DFT results

With PBEsol+D3, we obtain for MgS6SeZn6 in R3m, rhombohedral (remark: doubtful: it includes the strain energy of another functional's geometry) a formation energy of -0.96 eV/atom.

With PET-OMat-S (machine-learned potential), we obtain for AlNi6 in R-3, rhombohedral a formation energy of -0.10 eV/atom.

With MS1, we obtain for Al5As3InSb3 in P3m1, trigonal a formation energy of -0.33 eV/atom.

Calculations on ZrW2CrC4 in R3m with r2SCAN meta-GGA yield a formation energy of -0.14 eV/atom.

Calculations on YNiAl4Sn2 in R-3m with r2SCAN meta-GGA yield a formation energy of -0.39 eV/atom.

With r2SCAN meta-GGA, we obtain for WCrIr6 in P4/mmm a formation energy of -0.30 eV/atom.

With MACE-MPA-0 (machine-learned potential), we obtain for GePbSi3 in C2/m, monoclinic a formation energy of 0.18 eV/atom.

With r2SCAN meta-GGA, we obtain for PtRhV4 in F-43m, cubic a formation energy of -0.30 eV/atom.

With r2SCAN+rVV10, we obtain for Sn2SeTe in Pmn21 a formation energy of -0.36 eV/atom.

With optB88-vdW, we obtain for CoTe4Ti2 in C2/m, monoclinic (remark: doubtful: it includes the strain energy of another functional's geometry) a formation energy of -0.51 eV/atom.

With r2SCAN meta-GGA, we obtain for Cs3O4Ru in I4/mmm, tetragonal (remark: doubtful) a formation energy of -1.38 eV/atom.

With optPBE-vdW, we obtain for Mo5Pd in Cmmm, orthorhombic a formation energy of 0.12 eV/atom.

With HSE06+D3(BJ), we obtain for Pt2Se6Sn in C2/m, monoclinic (remark: doubtful: it includes the strain energy of another functional's geometry) a formation energy of -0.45 eV/atom.

With HSE06 hybrid DFT, we obtain for pyrite-type SiO2 in Pa-3 a formation energy of -2.40 eV/atom. In the lab, SiO2 (phase not stated) shows a formation enthalpy of -910.9 kJ/mol (298 K).

With PET-OMat-S (machine-learned potential), we obtain for Mo3SSe5 in Cm, monoclinic (remark: doubtful: it includes the strain energy of another functional's geometry) a formation energy of -0.70 eV/atom.

Calculations on Fe2Nb3Ni in I4/mmm, tetragonal with SevenNet-l3i5 (machine-learned potential) yield a formation energy of -0.10 eV/atom.